Computed values

r2SCAN gives a substitutional Ge impurity at the Al site (site 2 of 2) in In$_3$GaAl$_2$As$_6$ (Pm, No. 6) (1 in 4) (remark: doubtful) a substitutional energy of 1.9 eV.
optB88-vdW gives a substitutional Hf impurity at the Nb site in TiNb$_2$Mo$_3$ (P4/mmm, No. 123) (1 in 8) (remark: doubtful: it includes the strain energy of another functional's geometry) a substitutional energy of 0.3 eV.
PBEsol predicts that a substitutional Cu impurity at the Ag site in Ba$_3$MgAg$_2$ (P4/mmm, No. 123) (1 in 8) has a substitutional energy of 0.7 eV.
r2SCAN predicts that a substitutional Mn impurity at the Ti site (12-fold site) in Ti$_6$Ga$_2$P (P$\bar{6}$2m, No. 189) (1 in 18) has a substitutional energy of 1.0 eV.
HSE06 predicts that a substitutional La impurity at the Y site in YSc$_7$ (Fm$\bar{3}$m, No. 225) (1 in 4) has a substitutional energy of 0.1 eV.
MACE-MPA-0 (machine-learned potential) predicts that Re substituting for Mg (site 1 of 2) in Mg2SiO4 (P-3m1) (1 in 8) has a substitutional energy of 7.7 eV.
r2SCAN+D3(BJ) gives a substitutional Sb impurity at the Mg site (site 2 of 3) in Mg$_5$Zn$_3$O$_8$ (P2/m, No. 10) (1 in 10) (remark: doubtful: a missing or small moment may come from starting with too little spin, or none) a substitutional energy of 8.7 eV.
TM gives Br substituting for S (site 3 of 3) in In2Sb2S3Te3 (R3m) (1 in 12) (remark: doubtful: it includes the strain energy of another functional's geometry) a substitutional energy of 0.1 eV.